Calculated properties

SnGeCSi5 [P222] by PET-OMAD-S (machine-learned potential) (remark: doubtful: the cell and its end members may not have kept one structure) -> energy relative to the composition-weighted average of SnGe2Si5 and SnC2Si5 in their P-42m forms 51.37 meV/atom